Calculations on Mg₂Al₂SbSe₅ (R3̄m) with r²SCAN+rVV10 yield a first-step mass loss due to Se release of 19.1 %.
Calculations on AgScSe₂ (R3̄m) with r²SCAN+rVV10 yield a first-step mass loss due to Se release of 12.7 %.
With DFT-r2SCAN, we obtain for CaZrSe2 (P63/mmc) a first-step mass loss due to Se release of 13.7 %.
With DFT-r2SCAN, we obtain for K₂Cu₂TiSe₄ (P222) a first-step mass loss due to Se release of 17.7 %.
With DFT-r2SCAN, we obtain for NaScSe₂ (Cmmm) a first-step mass loss due to Se release of 17.5 %.
Calculations on AlGeSe (P6₃mc) with r²SCAN+rVV10 yield a first-step mass loss due to Se release of 44.2 %.
With DFT-r2SCAN, we obtain for CuScSe₂ (P3m1) a first-step mass loss due to Se release of 14.8 %.
With DFT-r2SCAN, we obtain for CaMg₃Se₄ (P3m1) a first-step mass loss due to Se release of 55.2 %.
With r²SCAN+rVV10, we obtain for Al₃SbSe₄ (C2/m) a first-step mass loss due to Se release of 15.2 %.
Calculations on K₂ScInSe₄ (P2/m) with r²SCAN+rVV10 yield a first-step mass loss due to Se release of 14.3 %.
With DFT-r2SCAN, we obtain for BaCa3Se4 (P-6m2) a first-step mass loss due to Se release of 41.3 %.
With r²SCAN+rVV10, we obtain for CsBiSe₂ (C2/c) a first-step mass loss due to Se release of 15.8 %.
Calculations on K₃Sr₂Y₃Se₈ (Pm) with r²SCAN+rVV10 yield a first-step mass loss due to Se release of 39.8 %.